Crystal, Space group, Functional, V/N [Å^3/atom]
InBi₂O₆, P4₂/mnm, DFT (r2SCAN), 14.0